Crystal & Space group & Method & Remark & Formation energy referenced to the P4/mmm phases of NiAuSn$_4$ and CoAuSn$_4$ [meV per atom] \\
\hline
CoNiAu$_2$Sn$_8$ & #139 & vdW-DF3-opt1 & doubtful & -1.113 \\